Q: What does PBEsol give for Y4Cu4Se3STe4 in Pm (remark: without LO-TO splitting)?
A: The top zone-centre optical mode is 265 cm-1.

Task: estimate the PET-OMat-S (machine-learned potential) result for hexagonal EuPd5 in P6/mmm (remark: without LO-TO splitting).
Answer: top zone-centre optical mode 251 cm-1

Q: What does MACE-MPA-0 (machine-learned potential) give for monoclinic Cu2Ga2S3Te in C2 (remark: without LO-TO splitting)?
A: The top zone-centre optical mode is 299 cm-1.

Q: What does SevenNet-l3i5 (machine-learned potential) give for In7P4As3 in R3m (R3m order with 29% unlike pairs) (remark: without LO-TO splitting)?
A: The top zone-centre optical mode is 330 cm-1.

Q: What does HSE06 give for tetragonal Ti3NbFe2 in P4/mmm (remark: without LO-TO splitting)?
A: The top zone-centre optical mode is 371 cm-1.

Task: estimate the PET-OMAD-S (machine-learned potential) result for tetragonal Sc5In4Tl in P4/mmm (remark: without LO-TO splitting).
Answer: top zone-centre optical mode 199 cm-1

Task: estimate the rVV10 result for monoclinic C12H16ZnN2S8 in C2/m (remark: without LO-TO splitting).
Answer: top zone-centre optical mode 3115 cm-1

Task: estimate the r2SCAN result for ZnSiPAs in Cc (remark: without LO-TO splitting).
Answer: top zone-centre optical mode 477 cm-1